amorphous SiO2 with 4.1 OH per nm², C atom (in C4H8O; bonded to 2 H and 2 C; C-C 1.52 Å) of reacted butanal (inserted into a surface Si-O bond), coverage 0.69 per nm² by r²SCAN on r²SCAN+rVV10 geometries (remark: one small patch, and a learned potential made the glass; the surface is metastable, as it has a lower form; other products may be lower) -> Bader charge on C in the ground state 0.07 e, Bader charge on core-ionised C, counting the hole's positive charge -1.06 e, gain in QTAIM electron population of the adsorbate due to the core hole (exaggerates the charge transfer) 0.11
hydroxylated m-HfO2(-111) with terminal and bridging OH coverages of 2.3 and 2.3 nm⁻², C atom (in C10H24MoN3; bonded to 3 H and C; 2.3 Å above the adsorbate-free surface's top heavy atom; one of 3 alike) of the adsorbed product of the step O-H* + Mo(NtBu)2(NMe2)2 → O-Mo(NtBu)2(NMe2)* + HNMe2, coverage 0.76 per nm² by r²SCAN on r²SCAN+rVV10 geometries (remark: the product may have lower forms) -> Bader charge on C in the ground state 0.03 e, Bader charge on core-ionised C, counting the hole's positive charge -1.09 e, gain in QTAIM electron population of the adsorbate due to the core hole (exaggerates the charge transfer) 0.16, difference between the highest and lowest initial-state C 1s shifts of like atoms 0.16 eV
4H-SiC [P63mc], H–vacancy complex (H_i–V_C), 4H polytype, charge -1, on the C site with 4 Si at 1.89 Å, atom: C with 4 Si at 1.85 to 1.90 Å, 2.6 Å from the defect by r2SCAN (remark: the vacancy's electrons may be shared out unevenly) -> ground-state Bader charge of C -2.74 e, change in C Bader charge relative to the perfect crystal -0.01 e
bare Ru(0001), C atom (bonded to H, 2 C and Zr; one of 5 alike) of intact adsorbed ZrCp(NMe2)3, coverage 0.99 per nm² by r²SCAN on r²SCAN+rVV10 geometries (remark: the hole is probably overscreened in this small cell; a charge-transfer final state, so the main line may lie higher) -> Bader charge on core-ionised C, counting the hole's positive charge -1.28 e, gain in QTAIM electron population of the adsorbate due to the core hole (exaggerates the charge transfer) 0.81
clean (110) surface of molybdenum, C atom (in C3H7Si; bonded to 3 H and C) of reacted Si(nPr)Cl3 (split into C3H7Si (on Mo) and 3 × Cl (on Mo)), coverage 0.89 per nm² by r²SCAN on r²SCAN+rVV10 geometries (remark: other products may be lower; the hole is probably overscreened in this small cell; a charge-transfer final state, so the main line may lie higher) -> Bader charge on core-ionised C, counting the hole's positive charge -1.10 e, gain in QTAIM electron population of the adsorbate due to the core hole (exaggerates the charge transfer) 0.73
bare Si(100) in the p(2×2) buckled-dimer reconstruction, C atom (in CH3; bonded to 3 H, and to Si of the surface) of reacted AlMe3 (split into C2H6Al (on Si) and CH3 (on Si)), coverage 0.85 per nm² by r²SCAN on r²SCAN+rVV10 geometries (remark: other products may be lower) -> Bader charge on C in the ground state -0.62 e, Bader charge on core-ionised C, counting the hole's positive charge -1.41 e, gain in QTAIM electron population of the adsorbate due to the core hole (exaggerates the charge transfer) 0.26
clean Si-Co-Si trilayer-terminated CoSi2(111), C atom (bonded to 3 H and O) of intact adsorbed MeOH, coverage 0.91 per nm² by r²SCAN on r²SCAN+rVV10 geometries -> Bader charge on C in the ground state 0.34 e, Bader charge on core-ionised C, counting the hole's positive charge -0.71 e, gain in QTAIM electron population of the adsorbate due to the core hole (exaggerates the charge transfer) 0.49
clean NiAl(110), C atom (bonded to 3 H and C) of intact adsorbed EtSH, coverage 1.08 per nm² by r²SCAN on r²SCAN+rVV10 geometries (remark: the hole is probably overscreened in this small cell; a charge-transfer final state, so the main line may lie higher) -> Bader charge on core-ionised C, counting the hole's positive charge -1.12 e, gain in QTAIM electron population of the adsorbate due to the core hole (exaggerates the charge transfer) 0.57
hydroxylated (0001) surface of α-Al2O3 with a bridging OH density of 15.3 nm⁻², C atom (in C12H27HfO3; bonded to 3 H and C; one of 9 alike) of the adsorbed product of the step O-H* + Hf(OtBu)4 → O-Hf(OtBu)3* + tBuOH, coverage 0.73 per nm² by r²SCAN on r²SCAN+rVV10 geometries (remark: the product may have lower forms) -> Bader charge on C in the ground state 0.00 e, Bader charge on core-ionised C, counting the hole's positive charge -1.12 e, gain in QTAIM electron population of the adsorbate due to the core hole (exaggerates the charge transfer) 0.09, difference between the highest and lowest initial-state C 1s shifts of like atoms 0.39 eV
amorphous Si3N4 slab terminated by NH2 (4.3 nm⁻²) and NH (4.3 nm⁻²), C atom (in C3H9Si; bonded to 3 H and Si; one of 3 alike) of reacted SiHMe3 (split into C3H9Si (on N) and H (on Si)), coverage 0.86 per nm² by r²SCAN on r²SCAN+rVV10 geometries (remark: one small patch, and a learned potential made the glass; the surface is metastable, as it has a lower form; other products may be lower) -> Bader charge on C in the ground state -0.70 e, Bader charge on core-ionised C, counting the hole's positive charge -1.41 e, gain in QTAIM electron population of the adsorbate due to the core hole (exaggerates the charge transfer) 0.09, difference between the highest and lowest initial-state C 1s shifts of like atoms 0.19 eV
hydroxylated monoclinic ZrO2(-111), with 4.5 bridging OH per nm², C atom (in C12H33HfN4; bonded to 3 H and C; one of 4 alike) of reacted Hf(NEtMe)4 (turned into C12H33HfN4 (with H from the slab, on O and Zr)), coverage 0.75 per nm² by r²SCAN on r²SCAN+rVV10 geometries (remark: other products may be lower) -> Bader charge on C in the ground state -0.08 e, Bader charge on core-ionised C, counting the hole's positive charge -1.13 e, gain in QTAIM electron population of the adsorbate due to the core hole (exaggerates the charge transfer) 0.13, difference between the highest and lowest initial-state C 1s shifts of like atoms 0.07 eV
clean (001) face of TiSi2 in the C54 structure, C atom (bonded to 3 H and Ga, and to Ti of the surface; one of 2 alike) of intact adsorbed GaMe3, coverage 0.64 per nm² by r²SCAN on r²SCAN+rVV10 geometries (remark: the thin slab distorts; the surface is metastable, as it has a lower form; at best metastable, as a reacted form is lower) -> Bader charge on C in the ground state -0.54 e, Bader charge on core-ionised C, counting the hole's positive charge -1.24 e, gain in QTAIM electron population of the adsorbate due to the core hole (exaggerates the charge transfer) 0.51
bare amorphous InGaZnO4, C atom (in C2H5; bonded to 3 H and C) of reacted AlEt3 (split into C4H10Al (on O) and C2H5 (on Ga)), coverage 0.86 per nm² by r²SCAN on r²SCAN+rVV10 geometries (remark: one small patch, and a learned potential made the glass; other products may be lower) -> Bader charge on C in the ground state 0.01 e, Bader charge on core-ionised C, counting the hole's positive charge -1.08 e, gain in QTAIM electron population of the adsorbate due to the core hole (exaggerates the charge transfer) 0.20
clean (110) surface of tungsten, C atom (bonded to 3 C and Ru; one of 3 alike) of intact adsorbed (2,4-dimethylpentadienyl)(ethylcyclopentadienyl)ruthenium, coverage 0.88 per nm² by r²SCAN on r²SCAN+rVV10 geometries (remark: partly dissociated, with a bond stretched by over 18%) -> Bader charge on C in the ground state -0.07 e, Bader charge on core-ionised C, counting the hole's positive charge -1.15 e, gain in QTAIM electron population of the adsorbate due to the core hole (exaggerates the charge transfer) 0.85, difference between the highest and lowest initial-state C 1s shifts of like atoms 0.35 eV
gaseous (diethylamino)silane (SiH3(NEt2)), C atom (bonded to 3 H and C; one of 2 alike), isolated molecule by r²SCAN on r²SCAN+rVV10 geometries -> Bader charge on C in the ground state 0.07 e, Bader charge on core-ionised C, counting the hole's positive charge -1.09 e
gaseous ethyldimethylamine (NEtMe2), C atom (bonded to 2 H, N and C), isolated molecule by r²SCAN on r²SCAN+rVV10 geometries -> Bader charge on C in the ground state 0.40 e, Bader charge on core-ionised C, counting the hole's positive charge -0.74 e